Formula, Space group, Method, Reflectance at 450 nm [%], Reflectance at 550 nm [%], Reflectance at 633 nm [%], Reflectance at 650 nm [%]
TmScIn2Te4, P2/m, r2SCAN+rVV10, 47, 42, 39, 39
Zr4SnSbN2, P-6m2, r2SCAN, 54, 56, 53, 53
CaZrSb2, R3m, r2SCAN+rVV10, 40, 34, 32, 32
GdMgAg2, Fm-3m, r2SCAN, 41, 54, 62, 63
Y4InSnN, Cmcm, r2SCAN, 38, 40, 50, 51
MgZrMo, P4/nmm, r2SCAN, 59, 58, 55, 55
HfCoRhPt, Pmmm, r2SCAN, 57, 53, 52, 52
Y2Mg3Au4, P-3m1, r2SCAN, 49, 62, 67, 68
TlAg2InSe4, I-4, r2SCAN+rVV10, 27, 23, 28, 30
Y2Au4Zn3Al, P-4m2, r2SCAN, 41, 65, 72, 73
Sc5Mg2RuRh2, P4/mbm, r2SCAN, 49, 52, 58, 59
plattnerite (plumbic oxide), -, r2SCAN, 19, 19, 20, 20